Computed values

* ordered W$_{0.5}$Mo$_{0.5}$Si$_2$ (C2/m), under uniaxial strain of +3% in the [001] direction, other dimensions fixed: PET-MAD-S 1.6 (machine-learned potential) elastic strain energy 13.37 meV/atom, applied uniaxial stress (σ > 0 for tension) 10.31 GPa
* ordered ZnS$_{0.6}$Se$_{0.4}$ (R3m), shear strain of +1.5% between the [0001] and [1-100] directions: PET-OMat-S+D3(BJ) (machine-learned potential) elastic strain energy 0.367 meV/atom, shearing stress (τ) 0.381 GPa
* Ti-Mo-Co compound Ti$_3$Mo$_3$Co$_7$ (R3m), -1.5% equibiaxial strain in (11-20): EAM (force field) elastic strain energy 5.333 meV/atom, average in-plane normal stress (+ tensile, − compressive) -4.213 GPa
* Bi$_2$O$_2$Se (I4/mmm), +1.5% [001] uniaxial strain: PBEsol elastic strain energy 1.384 meV/atom, applied uniaxial stress (σ > 0 for tension) 1.545 GPa
* beta-Ag$_2$Te, +4.5% biaxial strain parallel to (001), zero out-of-plane strain: PBE elastic strain energy 26.57 meV/atom, average in-plane normal stress (+ tensile, − compressive) 3.102 GPa
* Ta-Nb-Ru compound TaNb$_2$Ru$_9$ (P-3m1), -0.8% equibiaxial strain in (10-10): PET-OMat-S (machine-learned potential) elastic strain energy 2.679 meV/atom, average in-plane normal stress (+ tensile, − compressive) -3.694 GPa
* strontium titanium oxide SrTiO$_3$ (R3m), +0.75% equibiaxial strain in (11-20): PET-OMat-S+D3(BJ) (machine-learned potential) elastic strain energy 1.231 meV/atom, average in-plane normal stress (+ tensile, − compressive) 2.100 GPa
* ordered Ge$_{0.5}$Si$_{2.5}$N$_4$ (I-4), +1.5% [110] uniaxial strain: LDA elastic strain energy 2.492 meV/atom, applied uniaxial stress (σ > 0 for tension) 5.656 GPa
* Y2Sc5N7 (R-3m), +3% biaxial strain in the (0001) plane: PET-MAD-S 1.6 (machine-learned potential) elastic strain energy 26.61 meV/atom, average in-plane normal stress (+ tensile, − compressive) 11.06 GPa
* calcium cadmium fluoride Ca$_3$CdF$_8$ (Cmmm), -1% [001] uniaxial strain: SevenNet-l3i5 (machine-learned potential) elastic strain energy 0.345 meV/atom, applied uniaxial stress (σ > 0 for tension) -0.793 GPa
* SiGe (P2/c), +4.5% biaxial strain in the (001) plane: PET-MAD-S 1.6 (machine-learned potential) elastic strain energy 33.16 meV/atom, average in-plane normal stress (+ tensile, − compressive) 6.411 GPa
* WCSe, freestanding sheet, in-plane strain: +3%, biaxial: PET-OMAD-S (machine-learned potential) elastic strain energy 10.36 meV/atom, mean normal membrane stress (tension positive) 2.785 N/m
* orthorhombic tridymite (SiO$_2$) (C222$_1$), -1% equibiaxial strain in (001): PET-MAD-S 1.6 (machine-learned potential) elastic strain energy 0.988 meV/atom, average in-plane normal stress (+ tensile, − compressive) -0.912 GPa
* ordered In$_{0.5}$Ga$_{0.5}$Sb (Cm), -1.2% equibiaxial strain in (100): PBEsol elastic strain energy 3.033 meV/atom, average in-plane normal stress (+ tensile, − compressive) -1.262 GPa
* GeTi$_3$O$_8$ (R3m), +1.2% equibiaxial strain in (0001): LDA elastic strain energy 2.407 meV/atom, average in-plane normal stress (+ tensile, − compressive) 1.432 GPa
* AuIn2 (Fm-3m), +1% biaxial strain in the (001) plane, other dimensions held: MACE-MPA-0 (machine-learned potential) elastic strain energy 1.737 meV/atom, average in-plane normal stress (+ tensile, − compressive) 1.089 GPa
* As$_3$Sb (Pm), -0.8% [001] uniaxial strain: PBEsol elastic strain energy 0.554 meV/atom, applied uniaxial stress (σ > 0 for tension) -1.012 GPa
* ScCu2AlO4 (C2/m), +1% biaxial strain in the (001) plane: SevenNet-l3i5 (machine-learned potential) elastic strain energy 2.052 meV/atom, average in-plane normal stress (+ tensile, − compressive) 2.824 GPa
* ordered Cd$_{0.25}$Zn$_{0.75}$S$_{0.75}$Se$_{0.25}$ (R3m), -1.5% [0001] uniaxial strain: PBEsol elastic strain energy 1.569 meV/atom, applied uniaxial stress (σ > 0 for tension) -1.439 GPa
* TaWMo2Si8 (Pmmm), +1.5% biaxial strain in the (100) plane: PET-OMat-S (machine-learned potential) elastic strain energy 7.418 meV/atom, average in-plane normal stress (+ tensile, − compressive) 5.558 GPa
* δ-CsPbI3 (Pnma), +2.4% shear strain between [001] and [010]: PBEsol elastic strain energy 0.554 meV/atom, shearing stress (τ) 0.170 GPa
* α-NaS (P-62m), +3% uniaxial strain along [11-20], other dimensions held: PET-MAD-S 1.6 (machine-learned potential) elastic strain energy 3.369 meV/atom, applied uniaxial stress (σ > 0 for tension) 1.601 GPa
* MnFePd3Ni3 (Amm2), +3% biaxial strain in the (001) plane: PET-OMat-S (machine-learned potential) elastic strain energy 12.29 meV/atom, average in-plane normal stress (+ tensile, − compressive) 4.712 GPa
* chalcopyrite CuInSe$_2$ (I-42d), +3% biaxial strain parallel to (001), zero out-of-plane strain: PBEsol elastic strain energy 16.40 meV/atom, average in-plane normal stress (+ tensile, − compressive) 3.501 GPa